Simulation summary

Crystal; Space group; expt.; Theory; Result
BeCd2Se4Zn; I-4; -; r²SCAN; "density ρ 5.36 g/cm3; E_compound − E_competing phases 19 meV atom⁻¹; atomisation energy per atom 3.00 eV per atom"
Ca3Li4N6Si2; C2/m; -; r²SCAN; "density ρ 2.86 g/cm3; E_compound − E_competing phases 7 meV atom⁻¹; atomisation energy per atom 4.52 eV per atom"
ordered Hg0.5Cd1.5OF2; Ibca; -; r2SCAN+rVV10; "density ρ 7.11 g/cm3; E_compound − E_competing phases 41 meV atom⁻¹; atomisation energy per atom 3.23 eV per atom"
Ba7Bi2Ni; Cmc2_1; -; r2SCAN+rVV10; "density ρ 5.32 g/cm3; E_compound − E_competing phases 74 meV atom⁻¹; atomisation energy per atom 3.10 eV per atom; electronic density of states at the Fermi level N(EF) 0.27 per eV per atom"
Mo2N12Sc3Zr7; C2/m; -; r²SCAN; "density ρ 6.80 g/cm3; atomisation energy per atom 6.80 eV per atom; electronic density of states at the Fermi level N(EF) 0.224 per eV per atom"
Cs2NO3ScTi; P2_1/m; -; r2SCAN+rVV10; "density ρ 4.81 g/cm3; E_compound − E_competing phases 49 meV atom⁻¹; atomisation energy per atom 5.53 eV per atom"
RbNb2O4; Pmmn; -; r²SCAN; "density ρ 5.21 g/cm3; atomisation energy per atom 6.14 eV per atom; electronic density of states at the Fermi level N(EF) 0.208 per eV per atom"
As2Si3TeTi3; Pmmn; -; r²SCAN; "density ρ 5.62 g/cm3; atomisation energy per atom 4.66 eV per atom; electronic density of states at the Fermi level N(EF) 0.339 per eV per atom"
Tc3C; P-6m2; -; GGA-PBEsol; "density ρ 10.70 g/cm3; E_compound − E_competing phases 28 meV atom⁻¹; electronic density of states at the Fermi level N(EF) 0.57 per eV per atom"
Ca3Ta4O12F2; R-3m; -; r²SCAN; "density ρ 6.30 g/cm3; E_compound − E_competing phases 21 meV atom⁻¹; atomisation energy per atom 6.93 eV per atom"
Bi2CuO4; P-1; Bi2CuO4 (kusachiite, P4/ncc): density = 8.64 g/cm³ (X-ray density); r2SCAN+U+rVV10; "density ρ 8.93 g/cm3; E_compound − E_competing phases 66 meV atom⁻¹"
N4Sr4Ta; P-1; -; r²SCAN; "density ρ 5.44 g/cm3; E_compound − E_competing phases 4 meV atom⁻¹; atomisation energy per atom 4.94 eV per atom"
Zn2SnSiN4; Pmn21; -; r2SCAN+rVV10; "density ρ 5.95 g/cm3; E_compound − E_competing phases 19 meV atom⁻¹; atomisation energy per atom 4.42 eV per atom"
MAB phase AlB2Mo2; -; -; DFT-LDA; "density ρ 7.44 g/cm3; E_compound − E_competing phases 20 meV atom⁻¹; electronic density of states at the Fermi level N(EF) 0.38 per eV per atom"
Ca3Co8Ge8Na2; I4/mmm; -; r2SCAN+rVV10; "density ρ 5.94 g/cm3; E_compound − E_competing phases 21 meV atom⁻¹; atomisation energy per atom 4.18 eV per atom; electronic density of states at the Fermi level N(EF) 0.35 per eV per atom"
STAS (Al3O14Si2Sr3Ta); -; -; r²SCAN; "density ρ 4.55 g/cm3; E_compound − E_competing phases -12 meV atom⁻¹; atomisation energy per atom 6.49 eV per atom"